Task: estimate the PBEsol ΔSCF on r²SCAN+rVV10 geometries result for a Si atom (in H6NSi3; bonded to 2 H and N, and to N of the surface; Si-N 1.72 Å, Si-surface N 1.69 Å) of reacted trisilylamine (split into H6NSi3 (on N and Si) and 3 × H (on Si)) on clean β-Si3N4(0001) surface (adsorbate coverage of 0.67 per nm²) (remark: its lab check passed, but had no case like this; the surface is metastable, as it has a lower form; other products may be lower).
Answer: Si 2p3/2 core ionization energy (relative to the vacuum level of the surface with no adsorbate, calibrated using one experimental peak) 107.74 eV and Si 2p3/2 binding energy shift relative to the substrate peak 1.01 eV